{"compound": "CuTlSe2", "space_group": "I-42d", "system": "(110) surface, 8.3 Å film", "method": "PBE+D3(BJ)", "IP [eV]": 4.89}
{"compound": "rhombohedral Sb₂SeTe₂", "space_group": "R3m", "system": "2D slab, 1L nanosheet", "method": "r²SCAN+D4", "remark": "doubtful", "IP [eV]": 5.58}
{"compound": "lithium chloride (LiCl)", "system": "film with its surfaces parallel to the (110) planes, approx. thickness 7 Å, Ag instead of the outermost Li", "method": "HSE06@PBE", "IP [eV]": 7.15}
{"compound": "tetragonal HfO₂ (100)", "system": "film thickness 3.6 Å", "method": "LDA", "IP [eV]": 6.43}
{"compound": "InAl2As3", "space_group": "P3m1", "system": "(11-20) surface, 6.2 Å film", "method": "PBE", "IP [eV]": 5.23}
{"compound": "cubic lead chloride (PbCl₂)", "space_group": "Fm3̄m", "system": "(110) slab, film thickness 7.3 Å", "method": "RPBE", "IP [eV]": 6.31}
{"compound": "tetragonal ordered CdS₀.₆Se₀.₄ (100)", "space_group": "I4̄m2", "system": "film thickness 6.3 Å", "method": "PBEsol", "IP [eV]": 5.68}
{"compound": "alpha-Ga₂O₃ (0001)", "system": "film thickness 4.5 Å", "method": "PBE0@PBE", "IP [eV]": 7.86}